Simulation summary

* tetragonal Sc₂SiSe (001) surface (I4₁/amd): r2SCAN+rVV10 work function φ 4.20 eV
* tetragonal Ti₅In₂Sb (I4/mmm): r2SCAN+rVV10 ΔE_f -0.37 eV atom⁻¹